At the DFT (r2SCAN) level, P42/nmc Hf0.5Zr0.5O2 containing 6.25 cation% La, 3.12 cation% Ti and compensating vacancies on 1.56% of O sites (stress-free, one quasi-random Zr15Hf14La2TiO63 cell) (remark: not checked against measurements) shows a pseudocubic short-axis length of 5.117 Å, a middle pseudocubic lattice parameter of 5.134 Å and a pseudocubic long-axis length of 5.222 Å. According to DFT (r2SCAN), C_N-H_i in aluminium nitride (in its lowest form at each charge) (remark: the pair may not be bound; not checked against measurements) has a relaxation volume for q = -2, EF at the VBM of 8.6 Å3, a trace of the relaxation volume tensor for q = -2, EF at the CBM of -4.9 Å3, a sensitivity of the defect formation energy to biaxial tensile strain in the (001) plane, charge state -2, electron chemical potential at the VBM of -332 meV/%, a strain derivative of the defect formation energy for uniaxial stress along [100] (tensile strain positive), charge state -2, EF at the VBM, minimum over defect orientations of -120 meV/% and a max. dE_f/dε over orientations (uniaxial stress ∥ [100], tensile ε > 0, q = -2, EF = E_VBM) of -116 meV/%. At the CCSD(T)//ωB97X-D3(BJ) level, gaseous TiMe2 (name: dimethyltitanium) (remark: not checked against measurements) shows an IE_v of 6.88 eV, an adiabatic ionization potential of 6.72 eV, an E(neutral) − E(anion) with both at the neutral equilibrium geometry of 0.58 eV, an adiabatic electron affinity of 0.64 eV and a vertical detachment energy (VDE) of the anion of 0.63 eV. At the DFT (LDA) level, r-TiO2 (rutile phase) ((110) film strained 50% of the way to the lattice of SnO2, space group Ima2, the ideal rutile cell's axes a ≤ b) (remark: not checked against measurements; its symmetry isn't settled; undoped rutile TiO2 comes out much too soft) shows an average polar displacement of Ti along a of 0.000 Å, an average polar displacement of Ti along b of 0.000 Å and a mean Ti polar displacement along the c axis of 0.164 Å. At the CCSD(T)//PBE0-D3(BJ) level, the gas-phase reaction TiMe(OMe)3 → Ti(OMe)3 + Me shows a bond dissociation enthalpy at 298 K of 242.9 kJ mol⁻¹. According to r²SCAN+rVV10, Pd grown pseudomorphically on V(110) (2 monolayers) (remark: the slab's magnetism may be an artefact) has an E_vac − EF of 5.50 eV, a shortest distance between the first layer and substrate V atoms of 2.58 Å, an atoms-in-molecules (AIM) charge per atom of the first layer of -0.36 e, a top-layer spin magnetic moment per atom (Hirshfeld, absolute value) of 0.00 Bohr magnetons and a top-layer εd relative to EF of -1.88 eV. At the ωB97M-V/SMD//B3LYP-D4 level, the aqueous cleavage of the Si-Ge bond of Si(GeH3)F2-GeH3 (a cluster model of SiGe) by HF2⁻ (3 further explicit waters, etchant at 1 mol/L, associative path) (remark: this method missed its lab check) shows a reactant complex (RC) electronic energy relative to infinitely separated reactants of -40.4 kJ mol⁻¹, an electronic energy of the first transition state (Si-F bond formation) relative to the separated reactants of -44.2 kJ mol⁻¹, an electronic energy of formation of the first intermediate (adduct) from the isolated reactants of -65.2 kJ mol⁻¹, an electronic energy of the second transition state relative to the separated reactants (Si-F forms and H transfer) of -34.1 kJ/mol, a ΔE_elec of INT2 (adduct) vs. separated reactants of -59.2 kJ mol⁻¹ and an electronic energy of the third saddle point (Si-Ge breaking) relative to the separated-reactant limit of -38.1 kJ mol⁻¹. At the HSE06 ΔSCF on r²SCAN+rVV10 geometries level, a Cl atom (in C3H7Cl2Si; bonded to Si; accepting an H bond from O) of reacted Si(nPr)Cl3 (split into C3H7Cl2Si (on Hf and O) and Cl (on Hf)) on HfO2(-111) (monoclinic, hydroxylated, 2.3 terminal OH nm⁻² + 2.3 bridging OH nm⁻²) (coverage 0.76 per nm²) (remark: its lab check passed, but had no case like this; other products may be lower) shows a binding energy Eb of the chlorine 2p3/2 level with respect to the vacuum level of the surface without adsorbates (calibrated to one measured line) of 205.11 eV. According to HSE06 on r²SCAN geometries, an O atom (bonded to 1 Ga and 3 Zn; 3.55 Å from the defect) at interstitial H (charge +1; as a hydroxyl; nearest metals Zn at 2.5 Å, Zn at 2.6 Å, Zn at 2.6 Å, Zn at 2.9 Å and Zn at 3.0 Å) in amorphous In-Ga-Zn-O (In:Ga:Zn = 1:1:2) (remark: such values missed their lab check; a learned potential made the glass; includes a lasting rearrangement of the glass) has a C_Q (e²qQ/h) of ¹⁷O of -1.68 MHz. According to r²SCAN+rVV10 on rev-vdW-DF2 geometries, an ordered monolayer of the carboxylic acid C13H26O2 (R-COOH → RCOO* + H*, R = dodecyl, H* on a surface anion) on pristine (101) face of TiO2 in the anatase structure (3.45 molecules per nm², 2 per cell) (remark: this kind of calculation missed its lab check; such changes were mostly too negative) has a work function shift ΔΦ on coating (vacuum-level step, excluding band bending) of -1.13 eV. According to scalar-relativistic Hartree-Fock, the Na–Cs pair (neutral atoms, isolated) (lowest electronic state found, relative to the separate atoms) (remark: not checked against measurements) has a pair interaction energy at an interatomic distance of 1.2 Å of 55.18 eV, a pair interaction energy at an interatomic distance of 1.3 Å of 40.44 eV, a pair interaction energy at an interatomic distance of 1.4 Å of 30.01 eV, a pair interaction energy at an interatomic distance of 1.5 Å of 22.35 eV, a pair interaction energy at an interatomic distance of 1.6 Å of 16.65 eV and a pair interaction energy at an interatomic distance of 1.8 Å of 9.308 eV. According to DD-PBE0 on HSE06 geometries, Si_Ga-V_In in indium gallium zinc oxide (P2/m) (Ga and Zn ordered in rows, charge -1, spin 1/2, on the In site with 6 O at a mean 2.19 Å, about C1 symmetry, nucleus: Ga with 5 O at 1.87 to 2.15 Å, 4.79 Å from the atom with the most spin) (remark: the sign means little, as η is near 1) has a ⁶⁹Ga quadrupole coupling constant of -7.59 MHz. At the DFT (r2SCAN) level, antipolar o-HfO2 (Pbca) with 6.25% Al cation substitution compensated by 1.56% vacancies on the O sublattice (clamped to the polar phase's (001) plane at +2% biaxial strain, in its own lowest orientation, one quasi-random Hf30Al2O63 cell) (remark: not checked against measurements) shows a pseudocubic short-axis length of 4.916 Å, a middle pseudocubic lattice parameter of 5.111 Å and a pseudocubic long-axis length of 5.349 Å. At the r²SCAN+rVV10//rev-vdW-DF2 level, atomic C adlayer on Al-terminated Al3Ta(110) (1.4 nm² cell) (remark: not checked against measurements; the surface itself rearranges; lies above a mixture of thinner and denser layers in rev-vdW-DF2) shows an adlayer formation energy per adsorbate at 2.2/nm², with gaseous CH4 and H2 as reference states of 2.79 eV, an adlayer formation energy per adsorbate at 4.3/nm², with gaseous CH4 and H2 as reference states of 2.61 eV, an adlayer formation energy per adsorbate at 6.5/nm², with gaseous CH4 and H2 as reference states of 2.44 eV and an adlayer formation energy per adsorbate at 8.6/nm², with gaseous CH4 and H2 as reference states of 2.34 eV. According to hybrid DFT (HSE06), a Si_O center in A-lanthanum sesquioxide (on the 2d site with 4 La + 3 O neighbours at a mean 2.60 Å, with the pure elements as reservoirs) (remark: not checked against measurements) has a formation energy E_f of the defect with charge +4 for a Fermi level at the top of the valence band of -5.98 eV, a formation energy E_f of the defect with charge 0 for a Fermi level at the top of the valence band of 9.06 eV and a formation energy E_f of the defect with charge -2 for a Fermi level at the top of the valence band of 16.98 eV. At the DD-r²SCAN level, a Ge_Si center in α-quartz silicon(IV) oxide (P3221) (in its lowest form at each charge) (remark: not checked against measurements) shows a relaxation volume of the defect with charge 0 of 2.6 Å3, a formation energy sensitivity to equibiaxial tensile strain in the (001) plane for the defect with charge 0, ∂E_form/∂ε of -9 meV/%, a dE_f/dε for uniaxial stress ∥ [100] (ε > 0 in tension, q = 0, min. over orientations) of -7 meV/% and a strain derivative of the defect formation energy for uniaxial stress along [100] (tensile strain positive), charge state 0, maximum over defect orientations of 3 meV/%. At the B2GP-PLYP-D3(BJ)//ωB97X-D3(BJ) level, the gas-phase ion-pair formation e⁻ + SiMe3Cl → SiMe2Cl⁺ + CH3⁻ + e⁻ (remark: not checked against measurements) shows an Eth (thermochemical, 0 K) of 10.59 eV. According to r²SCAN+rVV10, (1-ethyl-1,4-cyclohexadiene)(ethylbenzene)ruthenium adsorbed on W native oxide, modeled as a-WO3 with 4.1 OH/nm² (1.46 nm² cell) (remark: an electron probably moves on adsorption; crowded by its periodic images; may be too low, as electrons probably enter the slab's coarsely sampled conduction band; one patch of a glass that a learned potential made; the adsorbed molecule is an ion) has an adsorption-induced change in cell dipole moment, positive with the positive end outward of 1.31 e Å and a zero-point correction to the adsorption energy, ΔE_ZPE of 0.04 eV. According to harmonic transition-state theory on rev-vdW-DF2, the reaction SiIOH* → OH* + SiI* on Si-terminated Mo3Si(110) (remark: this method missed its lab check on barriers) has a base-10 logarithm of the forward reaction rate constant in s⁻¹ at 200 °C of 6.3, a base-10 logarithm of the forward reaction rate constant in s⁻¹ at 300 °C of 7.3, a base-10 logarithm of the forward reaction rate constant in s⁻¹ at 400 °C of 8.0 and a log10(k_rev/s⁻¹) at 300 °C, per site at unit coverages of 9.9. At the DFT (LDA) level, P21/c monoclinic Hf0.5Zr0.5O2 with 3.12% La and 3.12% Sc cation-site substitution and 1.56% compensating O-site vacancies (stress-free, one quasi-random Hf15Zr15LaScO63 cell) shows an orientationally averaged static dielectric constant, clamped cell of 18.8, a lowest principal static dielectric constant at constant strain of 15.7, an ε2^S (static, ε1^S ≤ ε2^S ≤ ε3^S, principal values) of 19.7 and a highest principal component of the static clamped-strain permittivity of 21.0. At the ωB97M-V/C-PCM//B3LYP-D4 level, the aqueous cleavage of the Si-O bond of Si(C3H7)(OH)2-OSiH3 (a cluster model of a low-k film or a silane's monolayer) by water (3 further explicit waters, in pure water, associative path) (remark: this method missed its lab check) shows a Gibbs free energy barrier at 25 °C (largest rise from the reactants or any preceding minimum) of 127.9 kJ mol⁻¹ and a log₁₀(k_TST/s⁻¹) per bond (pure H₂O, 25 °C) of -9.6. At the r²SCAN+rVV10 level, substitutional Mo–S vacancy complex, with Mo at the W site, in freestanding monolayer 2H-WS2 (remark: not checked against measurements) shows a formation energy when neutral (from bcc Mo, bcc W and α-S) of 2.84 eV. At the optB88-vdW//rev-vdW-DF2 level, the loss of one H atom from adsorbed CCCHCHCHCC to the Ru(10-15) surface, leaving CCCHCCHCC* and H* (remark: the same calculation in rev-vdW-DF2 missed its lab check) shows an activation energy from the adsorbed reactant of 1.45 eV. At the scalar-relativistic PBE0 level, the Cu–Pd pair (neutral atoms, isolated) (lowest electronic state found, relative to the separate atoms) (remark: not checked against measurements) shows a pair interaction energy at an interatomic distance of 1.3 Å of 32.95 eV, a pair interaction energy at an interatomic distance of 1.4 Å of 20.07 eV, a pair interaction energy at an interatomic distance of 1.5 Å of 11.87 eV, a pair interaction energy at an interatomic distance of 1.6 Å of 6.676 eV, a pair interaction energy at an interatomic distance of 1.8 Å of 1.356 eV and a pair interaction energy at an interatomic distance of 2 Å of -0.644 eV. At the r²SCAN on r²SCAN+rVV10 geometries level, the reaction Si-N + NH3 → Si-NH2 + H-N of one molecule with one Si-N bond in amorphous Si2N2O (mean over 3 typical bonds) (remark: the same calculation in r2SCAN+rVV10 missed its lab check on reaction energies; a learned potential made the glass; at some sites the attacked bond doesn't fully break) shows a ΔE_rxn (vs. free molecule + empty glass, negative = favourable) of 1.98 eV. According to B2GP-PLYP-D3(BJ)//ωB97X-D3(BJ), the removal of one chlorine atom from an isolated GeF2Cl molecule to leave GeF2 (remark: not checked against measurements) has a bond dissociation energy at 0 K of 1.60 eV. At the r²SCAN + spin-orbit coupling level, MoSn2 (P6222) (r2SCAN structure) shows an average Fermi velocity of 3.59 ×10⁵ m/s. At the ωB97M-V//ωB97X-D3(BJ) level, gaseous GaF2(OH) (name: difluoro(hydroxo)gallium) shows an E(cation, optimized) − E(cation, neutral geometry) of -0.96 eV and an energy of the relaxed anion relative to the anion at the neutral geometry of -1.05 eV. At the PBEsol + Landauer transport level, the Σ7 (111) twist grain boundary in fcc Ag (remark: the same calculation in r2SCAN missed its lab check) shows a specific resistance of 0.0993 fΩ m², a 1 − T̄ (T̄ = mean electron transmission probability) of 7.88 % and an area-normalized Landauer conductance of 0.7936 ×10¹⁵ S/m². According to LAK on r²SCAN geometries, an O atom (bonded to 1 In and 3 Ga; to 1 In and 2 Ga without the defect; 3.09 Å from the defect) at an O vacancy (charge 0; the missing O was bonded to 2 In and 2 Ga; nearest metals Ga at 1.8 Å, In at 1.8 Å, Ga at 2.2 Å, In at 2.8 Å and Ga at 3.5 Å) in amorphous In-Ga oxide (In:Ga = 1:2) (remark: such values missed their lab check; a learned potential made the glass; includes a lasting rearrangement of the glass; the sign means little, as η is near 1) has a C_Q (e²qQ/h) of ¹⁷O of 2.58 MHz. At the PBEsol (partly with r²SCAN force constants) + T-matrix and Boltzmann transport level, a W_Ga center in gallium monophosphide (charge -1, no free-carrier scattering, 1e20 defects/cm³) (remark: the same calculation in r2SCAN missed its lab check on dopants that give free carriers; the defect's scattering is probably a little low; from a small supercell, whose images affect the defect strongly) shows a decrease in the lattice contribution to the thermal conductivity at 300 K of 62 % and a Δ(1/κ) at 300 K of 17 m K/kW. At the DFT (r2SCAN) level, a (211) slab of nickel monoaluminide (Pm-3m) (16.3 Å slab, relaxed in the 1×1 cell, cut between atomic planes 1.17 Å apart, with Ni and Al outermost on both sides, for the outermost Al atom) shows an atomic displacement along the outward surface normal from the bulk-truncated position of -0.05 Å, an in-plane displacement from the bulk position of 0.08 Å, a net Bader charge of 1.32 e and a minimum Al-Ni distance of 2.433 Å.